First-principles data

Within PBEsol+DMFT, MoP (P-6m2) is found to have a maximum long-time d-shell magnetic moment in the paramagnetic phase of 0.118 μ_B, a largest instantaneous d-shell magnetic moment of 1.716 μ_B and a quasiparticle mass enhancement of 1.091.

Within HSE, LaPdZn2 (R3m) is found to have a min. optical phonon freq. at Γ (imag. as negative) of 63.45 1/cm.

Within GGA-PBEsol, Sn2Pb2S3Se (Cm) (remark: doubtful: the cell and its end members may not have kept one structure) is found to have an energy relative to the composition-weighted average of Pb4S3Se and Sn4S3Se in their C2/m forms of 3.806 meV atom⁻¹.

Ga3VO7 (R3m) (under biaxial strain of +2% in the (11-20) plane) was studied in r²SCAN+rVV10, where its V/N equals 12 Å³ per atom.

Within r²SCAN, Hg4RhNi (I4/mmm) is found to have a transverse wave speed cT in a polycrystalline solid of 1.773 km/s and an elastic-constant Debye temperature TD of 215.8 K.

A15 Cr3Si ((110) plane strained biaxially by -3.6%, remaining dimensions unchanged) was studied in PET-OMat-S (machine-learned potential), where its min. optical phonon freq. at Γ (imag. as negative) equals 227.9 1/cm.

Al2SnSe (I-42d) (+2% biaxial strain in the (110) plane) was studied in HSE, where its calculated lowest direct band-gap energy E_dir equals 1.438 eV.

Hf3ZrN2S2 (P3m1) was studied in HISS, where its mean density of states in a window of roughly ±0.2 eV centred on EF equals 0.337 states/eV per atom.